First-principles data

Ge6SnSe8, neutral Se-site vacancy (next to 2 Ge and 1 Sn) in a sheet, calculated in a cell of 30 atoms by DFT (LDA) -> ionization potential (IP) 5.39 eV
Sc2Co3Si in P63/mmc, neutral Co-on-Sc antisite, 36-atom cell, from the pure elements by DFT-PBEsol -> energy of formation 1.88 eV
CdI2-type VBr2 in No. 164, free-standing 2D crystal, 1 layer thick by DFT (LDA) (remark: not the ground state) -> electron affinity χ 3.78 eV
MgV2O4 in I41/amd, Al substituting for V, 1 in 8 by HISS -> net μ_spin per cell 2 Bohr magnetons, maximum site-projected spin moment 1.659 Bohr magnetons